## bare rutile TiO₂(110), ordered monolayer of C6H6O (R-OH → RO* + H*, R = phenyl, H* on a surface anion), 5.23 molecules per nm², 2 per cell
r²SCAN+rVV10 on rev-vdW-DF2 geometries results
remark: this kind of calculation missed its lab check; sensitive to the slab's thickness; such changes were mostly too negative; not every molecule is bonded to the surface; protons moved, so the layer isn't quite the equation's product
change in work function on coating (the step in the vacuum level, with no band bending): -1.30 eV

## bare tetragonal SrTiO3(001), TiO2-ended, ordered monolayer of the amine C10H6F17N (R-NH2 → RNH2*, R = 1H,1H,2H,2H-perfluorodecyl), 1.65 molecules per nm², 1 per cell
BEEF-vdW on rev-vdW-DF2 geometries results
remark: not checked against measurements
reaction energy per molecule (from the uncoated surface and the gas, negative if favourable): -1.75 eV

## Sb-doped Zn₂SnO₄ (P₄₁₂₂) with 6.25% of the Sn sites substituted (7.7×10²⁰ cm⁻³), periodic array of neutral dopants, at the undoped r2SCAN lattice, no spin-orbit coupling
TASK on r²SCAN geometries results
remark: not checked against measurements
dopant scattering potential for electrons (rms matrix element times cell volume, between states 0.63 Å⁻¹ apart and 1.11 eV from the band edge): 120 eV Å³

## ZnO(0001) (wurtzite, hydroxylated, 5.6 bridging OH/nm²), N atom (bonded to H and 2 C, and to Zn of the surface; donating an H bond to O) of intact adsorbed HNMe2, coverage 0.92 per nm²
r²SCAN ΔSCF on r²SCAN+rVV10 geometries results
remark: not checked against measurements; the slab has an unscreened polarization field; a bond of the surface opens
core-level N 1s binding-energy shift (relative to N bonded to H and 2 C in gaseous HNMe2): -1.52 eV
initial-state part of the N 1s shift (relative to N bonded to H and 2 C in gaseous HNMe2): 0.39 eV
final-state (screening) part of the N 1s shift (relative to N bonded to H and 2 C in gaseous HNMe2): -1.91 eV

## monoclinic ZrO2 (P21/c), Pd on Zr's site, net spin 0 μB at charge 0 and 1 μB at charge -1
DFT-r2SCAN results
remark: the host also self-traps holes; such energies were too low in their lab check
vertical emission energy if radiative (hole capture at charge -1): 0.75 eV
vertical photoionization energy (hole release from charge 0): 2.85 eV

## a-In–Ga–Zn–O with cation ratio In:Ga:Zn = 1:3:6, O atom (bonded to 2 Ga and 1 Zn; 3.86 Å from the defect) at an O vacancy (charge +2; the missing O was bonded to 4 Zn; nearest metals Zn at 2.4 Å, Zn at 2.8 Å, Zn at 3.0 Å, Zn at 3.1 Å and Ga at 3.6 Å)
HSE06 on r²SCAN geometries results
remark: such values missed their lab check; a learned potential made the glass; includes a lasting rearrangement of the glass
quadrupole coupling C_Q of ¹⁷O: -5.43 MHz

## polar orthorhombic (Pca21) HfO2 with La on 12.5% of the cation sites, Si on 6.25% of the cation sites and compensating vacancies on 3.12% of the O sites, stress-free, one quasi-random Hf26La4Si2O62 cell, single domain, axis 1 the long one and 3 along the polarization as counted from fluorite
DFT (LDA) results
remark: not checked against measurements
elastic constant C44: 42 GPa
elastic constant C55: 50 GPa
elastic constant C66: 80 GPa

## TiC (Fm3̄m), interstitial tungsten diffusion
PBEsol on r²SCAN geometries results
remark: not checked against measurements
migration barrier (in all three dimensions): 2.13 eV
energy of the true interstitial above the lowest form, where it takes a host atom's site: 1.85 eV

## an O vacancy near the interface of amorphous SiO2 on monolayer MoS2, 3.2 Å into the amorphous SiO2 from interface 1, total charge 0, reaction: Si-Si + H2O → Si-OH + H-Si
r²SCAN+rVV10 results
remark: one path at one site in one model; an end point may not be fully relaxed; may include a change elsewhere in the stack; not checked against measurements
reverse barrier: 2.45 eV

## S monomer on the bare WC(0001) surface with W termination
r²SCAN+rVV10 results
remark: this method missed its lab check on barriers
hopping diffusion barrier in the easiest direction: 0.850 eV

## ZrSiO4 (I41/amd), Ta on Si's site
G0W0 from r²SCAN + r²SCAN relaxation energies results
remark: spin-orbit coupling matters here, and is left out; less sure for a partly filled d or f shell; the carriers may be the host's own; a charge may not be stable; the host's gap may be too narrow; not converged with the cell's size; not checked against measurements
transition level above valence band (0/-2): 6.38 eV
transition level above valence band (-2/-3): 6.52 eV

## aqueous cleavage of the Si-N bond of Si(SiH3)2(NH2)-NHSiH3 (a cluster model of silicon-rich nitride) by water, 3 further explicit waters, in pure water, associative path
B3LYP-D4/C-PCM results
remark: this method missed its lab check; ωB97M-V's Si-N barriers are far below those from measured etch rates
Gibbs energy rise at 25 °C (between the two points that set ωB97M-V's barrier): 71.3 kJ/mol

## indium zinc oxide (amorphous, 1 In per 5 Zn), O atom (of a hydroxyl; neighbours Zn at 1.95 Å (which has 4 O), Zn at 2.07 Å (4 O), Zn at 2.17 Å (4 O); H at 1.011 Å; 1.01 Å from the defect) at interstitial H (charge +1; as a hydroxyl; nearest metals Zn at 2.3 Å, Zn at 2.4 Å, Zn at 2.8 Å, Zn at 2.8 Å and Zn at 2.8 Å)
HSE06 on r²SCAN geometries results
remark: such values missed their lab check; a learned potential made the glass
quadrupole coupling C_Q of ¹⁷O: -4.07 MHz
field-gradient asymmetry η: 0.59

## perovskite BaTiO3 with 4 Sr for Ba and 4 Hf for Ti in 8 formula units, one quasi-random cell, stress-free, space group P1, pseudocubic axes a ≤ b ≤ c
PBEsol on r²SCAN+rVV10 geometries results
remark: not checked against measurements
mean Born effective charge of Ba along a: 2.73 e
mean Born effective charge of Ba along b: 2.79 e
mean Born effective charge of Ba along c: 2.74 e
mean Born effective charge of Sr along a: 2.56 e
mean Born effective charge of Sr along b: 2.56 e
mean Born effective charge of Sr along c: 2.62 e

## indium zinc oxide (amorphous, 5 In per 1 Zn), Zn atom (bonded to 4 O; 3.86 Å from the defect) at interstitial H (charge +1; as a hydroxyl; nearest metals Zn at 2.4 Å, In at 2.6 Å, In at 2.7 Å, In at 2.8 Å and Zn at 2.8 Å)
DFT-r2SCAN results
remark: not checked against measurements; a learned potential made the glass; without the cell's charged background, about 0.2 eV higher per unit of positive charge; with the core hole its sign may differ
initial-state Zn 1s binding-energy shift (relative to its element's mean in the defect-free film): 0.21 eV
initial-state Zn 1s binding-energy shift (relative to the same atom without the defect): 0.01 eV

## gaseous W(CO)4(NMe3)⁻, anion of: tetracarbonyl(trimethylamine)tungsten
ωB97M-V//ωB97X-D3(BJ) results
ground-state spin multiplicity: 2

## antipolar orthorhombic (Pbca) HfO2 with Ti on 6.25% of the cation sites, clamped to the polar phase's (001) plane at 0% biaxial strain, in its own lowest orientation, one quasi-random Hf30Ti2O64 cell
DFT-PBEsol results
remark: not checked against measurements
shortest edge of the pseudocubic cell: 4.976 Å
middle edge of the pseudocubic cell: 4.999 Å
longest edge of the pseudocubic cell: 5.219 Å

## gallium zinc oxide (amorphous, 2 Ga per 1 Zn), Ga atom (bonded to 4 O; 3.96 Å from the defect) at an O vacancy (charge +2; the missing O was bonded to 2 Ga and 1 Zn; nearest metals Ga at 2.3 Å, Zn at 2.3 Å, Ga at 2.4 Å, Ga at 3.1 Å and Ga at 3.4 Å)
DFT-r2SCAN results
remark: not checked against measurements; a learned potential made the glass; without the cell's charged background, about 0.2 eV higher per unit of positive charge; with the core hole its sign may differ
initial-state Ga 1s binding-energy shift (relative to its element's mean in the defect-free film): 0.15 eV
initial-state Ga 1s binding-energy shift (relative to the same atom without the defect): 0.31 eV

## transition state of the gas-phase ligand exchange Mo(N(CH3)2)4 + Al(CH3)3 → Mo(N(CH3)2)3(CH3) + Al(N(CH3)2)(CH3)2, singlet path
ωB97X-D3(BJ) results
Mo-N distance (breaking bond): 4.11 Å
Mo-N Mayer bond order (breaking bond): 0.00
Al-C distance (breaking bond): 2.61 Å
Al-C Mayer bond order (breaking bond): 0.18
Mo-C distance (forming bond): 2.16 Å
Mo-C Mayer bond order (forming bond): 0.99

## the reaction Ru(acac)3* → Ru(acac)2* + acac* on Ru(10-15) precovered with 5.9 O per nm², 1.69 nm² cell, acac: acetylacetonate
harmonic transition-state theory on optB88-vdW//rev-vdW-DF2 results
remark: the same calculation in rev-vdW-DF2 missed its lab check on clean surfaces' barriers; the layer rearranges into a higher form than its reference, and a lower one may exist; the search may have missed a lower arrangement of the layer; may be too fast, as any rise to the separated fragments isn't counted
log10 of the forward rate constant in s⁻¹ (200 °C): 6.2
log10 of the forward rate constant in s⁻¹ (300 °C): 7.5
log10 of the forward rate constant in s⁻¹ (400 °C): 8.3
log10 of the reaction probability per collision from the gas (300 °C, if the layer doesn't block it): 0.0

## single Bi adatom on monolayer MoSe₂
HSE06//r²SCAN+rVV10 results
remark: the same calculation in r2SCAN+rVV10 missed its lab check on barriers
hopping diffusion barrier in the easiest direction: 0.007 eV

## 3-layer stack of WSi2N4 in AbBcBbA BcCaCcB AbBcBbA stacking, sites lettered from the bottom, anions in capitals
rev-vdW-DF2 results
remark: not checked against measurements; this method probably binds layers somewhat too strongly
interlayer binding energy (per interface): 23.54 meV/Å²

## amorphous HfO2 with 6.7 OH per nm², C atom (in CH4AlO; bonded to 3 H and Al) of the adsorbed product of the step O-AlMe2* + H2O → O-AlMe(OH)* + CH4 (earlier: AlMe3 monomer binds at O-H and loses Me as CH4), coverage 0.84 per nm²
r²SCAN ΔSCF on r²SCAN+rVV10 geometries results
remark: not checked against measurements; one small patch, and a learned potential made the glass; the product may have lower forms
core-level C 1s binding-energy shift (relative to C bonded to 3 H and Al in gaseous AlMe3): -1.31 eV
initial-state part of the C 1s shift (relative to C bonded to 3 H and Al in gaseous AlMe3): -0.36 eV
final-state (screening) part of the C 1s shift (relative to C bonded to 3 H and Al in gaseous AlMe3): -0.95 eV

## rutile SnO₂ (P4₂/mnm), N_O–Zn_Sn complex, charge 0, spin 1/2, about C1 symmetry, nucleus: Sn with 5 O at 2.02 to 2.11 Å and 1 N at 2.16 Å, 2.16 Å from the atom with the most spin
DFT-HSE06 results
remark: the isotropic part lacks core polarization
principal ¹¹⁹Sn hyperfine value (smallest in size): 292 MHz
principal ¹¹⁹Sn hyperfine value (middle in size): 295 MHz
principal ¹¹⁹Sn hyperfine value (largest in size): 321 MHz